Simulation summary

Task: estimate the DFT-r2SCAN result for tetragonal YCuAs$_2$ (#129).
Answer: ρ 6.70 g cm⁻³, decomposition energy ΔE$_d$ (compound minus competing phases) -23 meV/atom, cohesion energy 4.37 eV atom⁻¹ and density of states at the Fermi level 0.21 per eV per atom

Task: estimate the DFT (LDA) result for orthorhombic Mg$_2$Pd (#62).
Answer: ρ 5.15 g cm⁻³ and density of states at the Fermi level 0.36 per eV per atom